DFT results

At the r2SCAN+rVV10 level, a T-phase (P42/nmc) HfO$_2$ (101) film with 6 layers of metal ions and vacuum on both sides (hkl with respect to a = 3.6 Å, b = 3.6 Å, c = 5.2 Å, both faces with 2 adsorbed H$_2$O, 2 Gd on Hf sites and 1 O vacancy per 45 Å² supercell, dopants at the film centre) (remark: not checked against measurements; the doped film is only metastable; sensitive to the arrangement of H; the k-mesh can miss a band edge; 4f levels left out) shows an E$_{vac}$ − E$_{VBM}$ at the face with the higher vacuum level before doping of 6.94 eV, a surface ionization energy, face with the lower undoped-film vacuum level of 6.03 eV, an electron affinity at the face with the higher pre-doping vacuum level of 3.04 eV, an EA on the side with the lower vacuum level before dopant incorporation of 2.12 eV and a calculated band-gap energy (counting any surface states) of 3.91 eV.